Within optB86b-vdW on r2SCAN geometries, Ca migration by the vacancy mechanism in MoP (P-6m2) (on Mo's site, paired with a vacancy of Mo) (remark: not checked against measurements; a structure wasn't relaxed in its final electronic state) is found to have a binding energy of the solute–vacancy pair (positive values mean binding) of 0.25 eV.

OH on 4H-SiC(000-1) terminated by one H atom per surface C atom (molecularly adsorbed at 1.02 per nm²) was studied in r2SCAN+rVV10 (remark: a bond of the surface opens), where its distortion energy of the surface on adsorption equals 3.98 eV, its deformation energy of the adsorbate equals 0.01 eV, its interaction energy of the deformed adsorbate and surface equals -5.55 eV, its dispersion component of the adsorption energy from the nonlocal correlation functional equals -0.05 eV, its ΔZPVE upon adsorption equals 0.15 eV and its highest normal-mode wavenumber of the adsorbate in the harmonic approximation equals 3851 1/cm.